Simulation summary

antimony telluride [R-3m, no. 166], isolated sheet, 2L by PBE+D3(BJ) => electron affinity 4.25 eV
zircon-type BTaO4(1 1 0) slab, 13.2 Å thin film by HSE06@PBE => electron affinity 3.92 eV
Na2PtH6(1 1 0) slab [Fm-3m, no. 225], 5.1 Å thin film by r²SCAN => electron affinity 1.79 eV
LiMgAs(1 1 0) slab [F-43m, no. 216], 11.0 Å thin film by HSE06@PBE => electron affinity 2.90 eV
InGaNAs [R3m], (11-20) surface, 5.7 Å film by WC => electron affinity 4.72 eV
ordered Mg0.5Cd0.5ClBr [Cm, no. 8], isolated sheet, 1L by PBE+D3(BJ) => electron affinity 3.64 eV
InGaAlAs3(11-20) slab [P3m1, no. 156], 8.3 Å thin film by HSE06 => electron affinity 3.71 eV
ordered CdSe0.5Te0.5(11-20) slab [P3m1, no. 156], 8.8 Å thin film by LDA => electron affinity 4.24 eV
2H-LiNbS2(11-20) slab, 8.3 Å thin film by PBEsol => electron affinity 4.06 eV
Sb2Se3 [Pnma], sheet, 1 layer by PBE+D3(BJ) => electron affinity 4.36 eV; vs measured: Sb2Se3 (Pnma): electron affinity 4.15 eV
rucklidgeite (PbBi2Te4) [R-3m, no. 166], isolated sheet, 2L by HSEsol => electron affinity 4.44 eV
2H-SiC [P63mc], (10-10) surface, 10.7 Å film, hydrogen-capped by r²SCAN => electron affinity 2.02 eV
trigonal tellurium(0001) slab, 11.9 Å thin film by PBE+D3(BJ) => electron affinity 5.03 eV; vs measured: Te (P3121): electron affinity 4.6 eV
zinc-blende Si0.5Ge0.5(1 1 0) slab, hydrogen-terminated film, 3.9 Å thick by HSE06@PBE => electron affinity 2.50 eV
zinc-blende ScN [F-43m], (110) surface, 6.8 Å film by PBE => electron affinity 2.10 eV
zircon-type ZrSiO4(1 1 0) slab, 9.4 Å thin film by r²SCAN => electron affinity 3.42 eV
In5GaSe6, isolated sheet by HSE03 (remark: doubtful) => electron affinity 4.34 eV
MgHg2Te3(1 0 0) slab [I-4m2, no. 119], 4.6 Å thin film by HSE06@PBE => electron affinity 3.53 eV
potassium lutetium sulfide(11-20) slab [R-3m, no. 166], 6.0 Å thin film by HSE06@PBE => electron affinity 1.95 eV
Rb2NiTe2(0 1 0) slab [Immm, no. 71], 8.2 Å thin film by PBE => electron affinity 2.86 eV
Rh2S3, (0001) film, about 8 Å thick, with Ir for the outermost Rh by WC => electron affinity 5.18 eV
ordered SnS1.5Se0.5 [Pm, no. 6], isolated sheet, 3L by LDA (remark: doubtful) => electron affinity 5.65 eV
MgMnZn2Cl8, isolated sheet by LDA => electron affinity 4.63 eV
Ti3Pt3Ge2Si(1 0 0) slab [I-4m2, no. 119], 8.4 Å thin film by PBEsol => electron affinity 4.27 eV
titanium orthosilicate(0 1 0) slab [Cmmm, no. 65], 15.9 Å thin film by SCAN => electron affinity 6.64 eV
ordered In0.5Ga0.5Se0.5Te0.5 [R3m, no. 160], isolated sheet, 2L by r2SCAN+D3(BJ) (remark: doubtful) => electron affinity 3.52 eV
ordered Sc0.5In0.5N(11-20) slab [P3m1, no. 156], 7.1 Å thin film by r2SCAN+D3(BJ)-ATM => electron affinity 3.09 eV
aluminum niobate(1 0 0) slab [P21, no. 4], 14.6 Å thin film by r²SCAN => electron affinity 4.76 eV
aluminum arsenide, (110)-cut slab, roughly 14 Å in thickness, outermost As sites occupied by Sb by r²SCAN => electron affinity 4.35 eV
ordered Sn0.5Ge0.5Se0.5Te0.5(11-20) slab [R3m, no. 160], 8.4 Å thin film by PBEsol => electron affinity 4.11 eV
ordered In0.6Al0.4As0.8Sb0.2(0 1 0) slab [Cm, no. 8], 8.5 Å thin film by PBEsol => electron affinity 4.05 eV
m-zirconia(0 1 0) slab, 7.8 Å thin film by PBEsol => electron affinity 1.53 eV; vs measured: ZrO2 (phase not stated): electron affinity 2.07 eV